| formula | symmetry | system | measured | functional | remark | result |
|---|---|---|---|---|---|---|
| Ge₂BiSbTe₅(010) surface | Cm | 12.3 Å film | - | MACE-MPA-0 (machine-learned potential) | - | surface energy per unit area 0.07 J/m² |
| In₈Te₂Se₅S | Pm | ultrathin sheet, 2 layers | - | PBEsol+D3(BJ) | doubtful | ionization energy 5.49 eV |
| Sn₃Fe₆SiGe₂ | P3m1 | - | - | PET-OMat-S (machine-learned potential) | - | volume 16.0 Å³/atom |
| ordered NbS₁.₅Te₀.₅ | P3m1 | neutral Nb vacancy (6-fold site), 24-atom cell, from the pure elements | - | PET-OMat-S (machine-learned potential) | doubtful: it includes the strain energy of another functional's geometry | ΔE_f 5.66 eV |
| Pt3Au2Ag | Amm2 | - | - | PBEsol | - | bulk modulus K 216 GPa |
| AlGa₂Sc₃N₆ | Cm | - | - | PBEsol | - | formation energy from the elements -1.29 eV atom⁻¹ |
| AlScBr₄Cl₂ | P-1 | - | - | RPBE | - | calculated band gap 2.20 eV |
| Al₃Ni₂Co | P-3m1 | - | - | PBEsol | - | electronic density of states near the Fermi level (within about 0.4 eV) 0.583 states/eV per atom |
| half-Heusler ScAuSn | F-43m | (110) surface, 9.2 Å film | - | HSE06 | - | calculated band gap 0.18 eV |
| ZB GaAs | - | - | band gap = 1.42 eV (300 K, bulk) | PBE0 | - | calculated maximum gap around the Fermi energy 1.825 eV; calculated energy gap between occupied and unoccupied states 1.825 eV |
| PbSn₃In₄ | I-42m | Al atom occupying a Pb lattice site, 1 in 4 | - | LDA | - | electronic density of states near the Fermi level (within about 0.4 eV) 0.553 states/eV per atom |
| chalcopyrite MgSiAs₂ | - | P atom occupying an As lattice site, 1 in 16 | - | optB88-vdW | doubtful: it includes the strain energy of another functional's geometry | substitutional energy -0.28 eV |
| Zn₃MgCoO₅ | Imm2 | - | - | PBE | - | density 5.989 g/cm^3; mean nearest-neighbour (NN) spacing 2.139 angstrom; a 3.027 angstrom; b 4.308 angstrom; c-axis lattice parameter 15.28 angstrom; mean Zn–neighbor distance (6 nearest neighbors) 2.161 angstrom |
| W₂TaN₃ | P-6m2 | neutral N vacancy (next to 3 Ta and 3 W), 24-atom cell, from the pure elements | - | r2SCAN | - | ΔE_f 1.61 eV |
| AlBSb₂ | P-4m2 | Ge atom occupying a B lattice site, 1 in 8 | - | PBEsol | doubtful | total magnetization of the cell 0.296 Bohr magnetons; maximum atom-resolved spin moment 0.028 Bohr magnetons |
| tetragonal WSi₂(110) surface | - | 9.1 Å film | - | PBE | - | electronic density of states near the Fermi level (within about 0.2 eV) 0.485 states/eV per atom |
| Ga₂CuSiN₄ | P-6m2 | - | - | PET-OMAD-S (machine-learned potential) | - | bulk modulus K 208 GPa |
| CoSb3 | Im-3 | neutral Co-on-Sb antisite, 32-atom cell | - | PBE | - | total magnetization of the cell 1.999 Bohr magnetons; maximum atom-resolved spin moment 1.700 Bohr magnetons |
| Si₇C | P-1 | - | - | PBEsol | doubtful: it relaxed to a cell whose proportions differ from the given one's by over 8% | electronic density of states near the Fermi level (within about 0.4 eV) 0.103 states/eV per atom |
| LaNaO₂ | R-3m | Hg atom occupying a Na lattice site, 1 in 7 | - | PBEsol | - | a 3.664 angstrom; c-axis lattice parameter 16.62 angstrom; average distance from the dopant site to its 6 nearest neighbors 2.755 angstrom; relative change in volume per atom 1.331 % |
| ordered Mg₀.₅Cd₀.₅O | P4/mmm | - | - | PET-MAD-S 1.6 (machine-learned potential) | - | Θ_D (elastic) 513.2 K |
| anti-CdCl2-type Cs₂O(11-20) surface | - | 8.3 Å film | bulk Cs2O (R-3m): band gap = 2.0 eV | HSE06@PBE | - | calculated band gap 2.02 eV |
| AlGaNP | P3m1 | Pb atom occupying a Ga lattice site, 1 in 9 | - | PBE+D3 | doubtful: it includes the strain energy of another functional's geometry | substitutional energy 3.57 eV |
| Ga₅InPSb₅ | Pmm2 | - | - | PBE | - | calculated energy gap between occupied and unoccupied states 0.000 eV |